crystal	space group	system	theory	remark	result
hexagonal lanthanum sesquioxide	-	complex formed by hafnium on the lanthanum site and fluorine on the oxygen site (Hf<sub>La</sub>–F<sub>O</sub>), charge state -1, total spin 1/2, O site with CN = 6 (avg. O–La 2.73 Å), point group ≈ C1	DFT-HSE06	the cell is far too small for this state	total net spin on fluorine atoms 0.00 electrons; total net spin on hafnium atoms 0.00 electrons; total net spin on lanthanum atoms 0.54 electrons; total net spin on oxygen atoms 0.45 electrons
wurtzite gallium mononitride	-	complex formed by magnesium on the gallium site and fluorine on the nitrogen site (Mg<sub>Ga</sub>–F<sub>N</sub>), q = 0, S = 1/2, approximately C1 symmetry	DD-PBE0 on HSE06 geometries	this charge is never the stable one	total net spin on fluorine atoms 0.13 electrons; total net spin on gallium atoms 0.50 electrons; total net spin on magnesium atoms 0.03 electrons; total net spin on nitrogen atoms 0.35 electrons
zirconium(IV) silicate	No. 141	complex formed by phosphorus on the silicon site and fluorine on the oxygen site (P<sub>Si</sub>–F<sub>O</sub>), Q = +1, S = 1/2, point group ~Cs	DD-PBE0 on HSE06 geometries	this charge is never the stable one	total net spin on fluorine atoms 0.00 electrons; total net spin on oxygen atoms 0.45 electrons; total net spin on phosphorus atoms 0.50 electrons; total net spin on silicon atoms 0.02 electrons; total net spin on zirconium atoms 0.03 electrons
MgO	Fm-3m	F on O's site next to Ga on Mg's site, charge +1, spin 1/2, about C4v symmetry	r²SCAN on HSE06 geometries	this charge is never the stable one	total net spin on fluorine atoms 0.09 electrons; total net spin on gallium atoms 0.41 electrons; total net spin on magnesium atoms 0.08 electrons; total net spin on oxygen atoms 0.42 electrons
beta-Ga2O3	C2/m	F on O's site next to Li on Ga's site, charge 0, spin 1/2, on the Ga site with 4 O at a mean 1.84 Å and the O site with 3 Ga at a mean 1.91 Å, about C1 symmetry	r²SCAN on HSE06 geometries	-	total net spin on fluorine atoms 0.00 electrons; total net spin on gallium atoms -0.02 electrons; total net spin on lithium atoms 0.00 electrons; total net spin on oxygen atoms 1.03 electrons